DFT results

We ran RPA+rSE@PBEsol//r2SCAN+rVV10 on SiH3(NMe2) adsorbed on Si0.5Ge0.5(100)-(2×1), with one H on each dimer atom (coverage 0.82 per nm², intact) (remark: not checked against measurements; one random arrangement of the alloy) and found that its E_slab+ads − E_slab − E_ads,free is -0.38 eV.
We ran optB88-vdW//rev-vdW-DF2 on Al(CH3CH(CH2)CH3)2Cl/RuAl(100) (Al-terminated) (remark: the same calculation in rev-vdW-DF2 missed its lab check) and found that its chemisorption or physisorption energy (negative if bound) is -2.12 eV and its formation energy w.r.t. Al(s) + CH4(g) + HCl(g) + H2(g) is 1.65 eV.